{"compound": "Ge", "space_group": "Fd-3m", "system": "ordered alloy with Al on 1 of 16 Ge sites, neutral Ge15Al cell of symmetry F-43m, in shear on (111) along [11-2], other stresses relaxed", "method": "DFT-r2SCAN", "distance between the Ge-Ge neighbours that the load stretches most (at 17.5% shear strain) [Å]": 2.501, "distance between the Ge-Ge neighbours that the load stretches most (at 21% shear strain) [Å]": 2.512, "distance between the Ge-Ge neighbours that the load stretches most (at 24.5% shear strain) [Å]": 2.522, "distance between the Ge-Ge neighbours that the load stretches most (at 28% shear strain) [Å]": 2.531, "distance between the Ge-Ge neighbours that the load stretches most (at 31.5% shear strain) [Å]": 2.539, "distance between the Ge-Ge neighbours that the load stretches most (at 35% shear strain) [Å]": 2.549}
{"compound": "monoclinic HfO2", "space_group": "P21/c", "system": "complex formed by Sn replacing Hf and the H interstitial, net magnetization 0 μB (q = -1), 1 μB (q = -2), metastable geometry for q = -1", "method": "DD-r²SCAN + one-dimensional multiphonon theory with HSE06 coupling", "remark": "one charge is never the lowest (negative U); the pair isn't bound at some charges; from an extrapolated curve; such values missed their lab check badly, and real capture can be far faster", "direct multiphonon capture cross-section at 300 K (electron capture at charge -1) [cm²]": 4.1e-16}
{"compound": "polar orthorhombic (Pca21) Hf0.5Zr0.5O2 with Ti on 12.5% of the cation sites", "system": "(001) film at +2% biaxial strain, one quasi-random Hf14Zr14Ti4O64 cell, uniform polarization reversal with the polar and spacer layers swapping roles", "method": "r²SCAN+rVV10", "remark": "not checked against measurements", "energy of the reversed state relative to the start, with the dopants left in place [meV per formula unit]": -4.9, "spontaneous polarization (half the charge switched along c) [μC/cm²]": 37.6}
{"compound": "AlSb", "space_group": "F-43m", "system": "interstitial H, charge +1", "method": "DFT-r2SCAN", "remark": "rough, as an atom is too loosely held to be harmonic", "stretching force constant between H and Al (the nearest Al) [eV/Å²]": 2.6, "stretching force constant between H and Sb (the nearest Sb) [eV/Å²]": 7.6, "stretching force constant between H and Sb (the 2nd to 4th nearest Sb) [eV/Å²]": 0.4, "stretching force constant between H and Al (the 2nd nearest Al) [eV/Å²]": 0.2, "stretching force constant between H and Al (the 3rd to 4th nearest Al) [eV/Å²]": 0.2}
{"compound": "first intermediate in the aqueous oxidation of the Si-H bond of SiH(GeH3)(OH)-H (a cluster model of SiGe) by peracetic acid", "system": "3 further explicit waters, etchant at 1 mol/L, multistep oxidation; at this point: adduct", "method": "ωB97M-V/SMD//B3LYP-D4", "Si-H Wiberg bond order (bond to the leaving group)": 0.90, "intrinsic atomic orbital charge on the central Si [e]": 0.93, "intrinsic atomic orbital charge on the leaving H [e]": -0.20}
{"compound": "F interstitial near the amorphous Al2O3/amorphous InGaZn4O7 interface", "system": "0.9 Å into the amorphous Al2O3 from interface 1, bonded to 1 Al + 1 Ga + 1 Zn at charge -1", "method": "TASK", "remark": "one site in one model; shallow levels aren't counted", "stable charge across the gap of amorphous InGaZn4O7 [e]": -1}
{"compound": "monoclinic ZrO2", "space_group": "P21/c", "system": "Cl on O's site next to Ge on Zr's site, charge 0, spin 1/2, on the O site with 3 Zr at a mean 2.09 Å, about C1 symmetry, nucleus: O with 1 Ge at 1.99 Å and 2 Zr at 2.09 Å, 1.99 Å from the atom with the most spin", "method": "DFT-HSE06", "remark": "this charge is never the stable one", "principal ¹⁷O hyperfine value (smallest in size) [MHz]": -12.9, "principal ¹⁷O hyperfine value (middle in size) [MHz]": -13.1, "principal ¹⁷O hyperfine value (largest in size) [MHz]": -37.5, "core-polarization part of the isotropic ¹⁷O hyperfine coupling [MHz]": 6.46}
{"compound": "cubic S3 Se1 Zn4", "space_group": "P-43m", "system": "P interstitial, atomically ordered alloy, each species in equilibrium with its pure elemental phase", "method": "r²SCAN with HSE06 band edges", "remark": "a lower state may be missing; not checked against measurements", "formation energy with Fermi level in mid gap [eV]": 3.31, "most stable charge with Fermi level in mid gap [e]": 0.00}
{"compound": "H interstitial near the interface of SiO2 and Si0.5Ge0.5(001) strained to Si", "system": "8.6 Å into the Si0.5Ge0.5 from interface 1, bonded to 1 Ge + 1 Si at charge +1, bonded to 1 Si at charge -1, Fermi level at the VBM of Si0.5Ge0.5, against H2 molecules", "method": "DFT-r2SCAN", "remark": "one site in one model; not checked against measurements", "formation energy (charge -1) [eV]": 1.58}
{"compound": "additional F atom in a-Ru70Ta30", "system": "results from individual cells averaged", "method": "DFT-r2SCAN", "remark": "not checked against measurements; an unconverged hop may be higher; a learned potential made the glass", "zero-point correction to the activation energy of permeation (from F2 gas) [eV]": 0.01}
{"compound": "zinc telluride ZnTe", "system": "complex formed by Cl replacing Te and P replacing Te, charge 0, Cs symmetry, local vibrational mode: the 9th highest of 9, mostly of atoms other than the defect's P and Cl, in a phonon gap", "method": "DFT-r2SCAN", "share of the mode's kinetic energy (on a Zn 2.34 Å from the defect's P)": 0.44, "share of the mode's kinetic energy (on a nearby Te, the highest in share of 3 such)": 0.15, "share of the mode's kinetic energy (on a nearby Te, the 2nd highest in share of 3 such)": 0.12, "share of the mode's kinetic energy (on a Zn 2.33 Å from the defect's P, the higher in share of 2 such)": 0.06, "share of the mode's kinetic energy (on a nearby Te, the 3rd highest in share of 3 such)": 0.03, "share of the mode's kinetic energy (on a Zn 2.33 Å from the defect's P, the lower in share of 2 such)": 0.02}
{"compound": "interstitial H in amorphous In-Sc oxide (In:Sc = 5:1)", "system": "charge -1, as a hydroxyl whose O is bonded to Sc at 2.17 Å, Sc at 2.17 Å, In at 2.32 Å, with the next O 1.97 Å from H", "method": "DFT-r2SCAN", "remark": "a learned potential made the glass; this method's wavenumbers just missed their lab check", "harmonic O-H stretch wavenumber [cm-1]": 3476, "O-H bond length [Å]": 0.977, "Bader charge of H [e]": 0.59}
{"compound": "rhombohedral perovskite LaAlO3", "system": "complex formed by Hf replacing Al and an O-site vacancy, ground-state configuration in each charge state", "method": "DFT-r2SCAN", "remark": "not checked against measurements", "transition level above valence band (0/-1) [eV]": 4.30}
{"compound": "GaSb:Si (F-43m, [Si] = 1.1×10²¹ cm⁻³, 6.25% of the Sb sublattice)", "system": "regular array of uncharged dopant atoms, r2SCAN+rVV10-optimized cell of the undoped host, spin-orbit effects omitted", "method": "DFT-r2SCAN", "remark": "the same calculation in HSE06 missed its lab check", "rise of the absorption edge (undoped host with as many holes in rigid bands) [eV]": 0.711, "optical effective mass (undoped host with as many holes in rigid bands) [m_e]": 0.348, "unscreened plasma energy (undoped host with as many holes in rigid bands) [eV]": 2.09}
{"compound": "elementary step Al(CH3)2Cl* → Al(CH3)2* + Cl* on NiAl(110) (Al/Ni termination) precovered with 7.5 Cl nm⁻²", "system": "slab cell with a surface area of 0.94 nm²", "method": "harmonic transition-state theory on optB88-vdW//rev-vdW-DF2", "remark": "the same calculation in rev-vdW-DF2 missed its lab check on clean surfaces' barriers; the layer rearranges into a higher form than its reference, and a lower one may exist; an adsorbed state may be short-lived; no saddle was found on the path; may be too fast, as any rise to the separated fragments isn't counted", "log10 of the forward rate constant in s⁻¹ (200 °C)": 3.5, "log10 of the forward rate constant in s⁻¹ (300 °C)": 5.3, "log10 of the forward rate constant in s⁻¹ (400 °C)": 6.6}
{"compound": "InP", "space_group": "F-43m", "system": "Ge on P's site at the In core of the 90° Shockley partial, Burgers vector 1/6⟨112⟩, line along ⟨110⟩, glide plane (111), core structure: glide set, with the double-period reconstruction, one defect per 16.7 Å of line", "method": "HSE06 on r²SCAN geometries", "remark": "the same calculation in r2SCAN missed its lab check in Si; includes the potential of a charged line, which depends on the cell", "binding energy to the dislocation (positive if they attract, Fermi level 64% of the way up the gap, charge +1 at the core and -1 in the bulk) [eV]": 0.85, "binding energy to the dislocation (positive if they attract, charge -1) [eV]": 0.33}
{"compound": "HfSiO4", "space_group": "I41/amd", "system": "P on Si's site next to interstitial H, charge -2, atom: O with 1 P at 1.60 Å and 2 Hf at 2.16 to 2.34 Å, 1.6 Å from the defect", "method": "DFT-r2SCAN", "Bader charge of O (ground state) [e]": -1.45, "change in the Bader charge of O (from the perfect crystal) [e]": 0.03}
{"compound": "hydroxylated beta-Ga2O3 (010) surface with 5.8 terminal and 5.8 bridging OH groups per square nanometre", "system": "reaction OH* + N2H4 → NHNH2* + H2O (surface group's replacement), in-plane supercell area 1.37 nm²", "method": "ωB97M-V//r²SCAN+rVV10", "remark": "not checked against measurements; the barrier may be largely the molecule's release from another site", "activation barrier (from the adsorbed state) [eV]": 1.23, "transition-state energy (relative to the separated reactants) [eV]": -0.24, "reverse barrier (from the adsorbed products) [eV]": 0.06}
{"compound": "F at the Σ13 symmetric tilt grain boundary of fcc Cu with boundary plane (431) and tilt axis [-111]", "system": "area per solute atom of 0.98 nm²", "method": "DFT-PBEsol", "remark": "only its sign in r2SCAN was checked against measurements", "Rice-Wang change in the work of separation per solute atom (negative if embrittling) (solute at its most stable site on either fracture surface) [eV]": -1.58}
{"compound": "cadmium telluride CdTe", "system": "complex formed by Cl replacing Te and P replacing Te, charge 0, atom: Cd with 1 P at 2.47 Å and 2 Te at 2.83 Å, 2.5 Å from the defect", "method": "r²SCAN ΔSCF", "remark": "such values missed their lab check, which had only other elements", "core-level Cd 3d binding-energy shift (relative to the perfect crystal) [eV]": 0.05, "initial-state part of the Cd 3d shift (relative to the perfect crystal) [eV]": 0.00, "final-state (screening) part of the Cd 3d shift (relative to the perfect crystal) [eV]": 0.05}
{"compound": "wurtzite GaN with Be on 16.7% of the cation sites and Ge on 16.7% of the cation sites", "system": "stress-free, one quasi-random Ga32Be8Ge8N48 cell, single domain", "method": "DFT-PBEsol", "remark": "not checked against measurements", "piezoelectric constant e33 [C/m²]": 0.61, "piezoelectric constant e31 [C/m²]": -0.33, "piezoelectric constant e15 [C/m²]": -0.22, "piezoelectric constant e31,f of a clamped film [C/m²]": -0.47}
{"compound": "gas-phase reaction Ti(N(CH3)2)4 + Si(NH2)4 → Ti(N(CH3)2)3(NH2) + Si(NH2)3(N(CH3)2)", "system": "second reactant: a molecular model of an amino group; surface modeled: silicon nitride", "method": "ωB97X-D3(BJ)", "transition-state entropy at 298 K and 1 bar (relative to the separated reactants, singlet path, step 2 of 2) [J/(mol K)]": -217.9, "zero-point contribution to the transition-state enthalpy (relative to the separated reactants, singlet path, step 2 of 2) [kJ/mol]": 10.0}
{"compound": "adsorbed Bi2 cluster on otherwise adsorbate-free wurtzite ZnO(10-10)", "system": "most stable structure located, not reacted with the substrate", "method": "HSE06+D3(BJ)//r²SCAN+rVV10", "remark": "the same calculation in r2SCAN+rVV10 missed its lab check", "binding energy per atom against isolated adatoms (positive if bound) [eV]": 0.69, "energy to detach one atom as an isolated adatom [eV]": 1.39, "binding energy per atom against free atoms (positive if bound) [eV]": 2.37}
{"compound": "clean Si0.5Ge0.5(001)-(2×1) surface of a layer commensurate with the silicon lattice (−2.0% in-plane strain)", "system": "reaction Si2H6(g) → Si2H5* + H* (dissociative adsorption; Si2H5 goes to the Ge atom and H to the Si atom) at the two atoms of one dimer (bare Si and bare Ge), in-plane supercell area 2.36 nm²", "method": "transition-state theory on RPBE//r²SCAN+rVV10", "remark": "r2SCAN+rVV10 missed its lab check on barriers; one random arrangement of the alloy", "log10 of the rate of crossing the barrier in s⁻¹ (from the gas at 1 Torr, per free site, 400 °C)": -1.8, "log10 of the rate of crossing the barrier in s⁻¹ (from the gas at 1 Torr, per free site, 600 °C)": -0.9, "log10 of the rate of crossing the barrier in s⁻¹ (from the gas at 1 Torr, per free site, 800 °C)": -0.3, "log10 of the rate of crossing the barrier in s⁻¹ (from the gas at 1 Torr, per free site, 1000 °C)": 0.1}